Calculated properties

MgScInS4 (space group P4_122), fluorine on the sulfur site (FS)
functional: the study of a defect in HSE06 (with r2SCAN+rVV10's lattice and size correction)
F donor level below the conduction band minimum (HSE06): 0.44 eV
acceptor transition level of the defect above the valence band maximum (HSE06): 2.80 eV
HSE06 depth of the defect's deepest level from the nearer band edge: 0.44 eV

ZrSi3S8 (space group P21), F on S's site
functional: the study of a defect in HSE06 (with r2SCAN+rVV10's lattice and size correction)
F donor level below the conduction band minimum (HSE06): 0.10 eV
HSE06 depth of the defect's deepest level from the nearer band edge: 0.10 eV